Simulation summary

When neutral Si on the Ge site (Si_Ge) in ordered Ge0.5Si0.5O2 (space group No. 65) (24-site supercell) is calculated with PBE0@PBE, the calculated largest spacing between adjacent energy levels near the Fermi level is 5.480 eV and the calculated HOMO-LUMO gap is 5.480 eV.
We ran PBEsol on BaMg2(10-10) surface (space group No. 194) (17.0 Å thick layer) and found that its surface energy γ is 0.52 J/m^2.
When a sheet of Bi3SbTe6 (space group No. 6) (1L nanosheet) is calculated with PBE+D3(BJ), the conduction band minimum below the vacuum level is 4.28 eV.
When rock-salt InSe(110) surface (space group No. 225) (10.5 Å thick layer) is calculated with PBE, the density of states within about 0.2 eV of the Fermi energy is 0.400 states/eV per atom.
When the (010) surface of TiNbGe2 (space group Cmmm) (7.0 Å film) is calculated with PBEsol, the work function Φ is 4.04 eV.
We ran PBE on ordered Ga0.5Al1.5BN3 (space group No. 8) and found that its conduction-band effective mass is 0.41 m₀.
When YSc2In2N5 (space group No. 44) is calculated with PBE, the a-axis length is 3.316 Å, the b lattice parameter is 4.702 Å, the c-axis length is 16.41 Å, the density is 6.212 g/cc, the mean nearest-neighbour distance is 2.295 Å and the minimum nearest-neighbour distance is 2.231 Å.
When a sheet of PtS2 (space group P-3m1) (1 layer) is calculated with LDA, the conduction band minimum below the vacuum level is 4.78 eV.